formula, symmetry, case, experiment, functional, remark, result
PbFCl-type FNdS, -, -, "refractive index 2.04 (tetragonal, PbFCl type, least principal value, immersion)", r²SCAN, -, energy at which optical absorption first reaches 10 per micrometre 1.895 eV; reflectance (589 nm) 22.11 %; 589 nm refractive index 2.582; k (589 nm) 0.655; 193 nm refractive index 2.810; k (193 nm) 1.351
MnS6F2, C2/m, -2.4% biaxial strain in the (010) plane, -, OFR2, -, maximum spin magnetic moment on a single atom 4.481 μ_B
VNi3, P63/mmc, -, -, PET-OMat-S (machine-learned potential), without LO-TO splitting, ω_max(Γ) 289 cm^-1
BiLa₂Te, Cmme, (001) in-plane biaxial strain of +1.5%, -, r²SCAN, -, maximum first-shell Te–neighbour separation r_max 3.361 Å; out-of-plane strain normal to (001) -1.150 %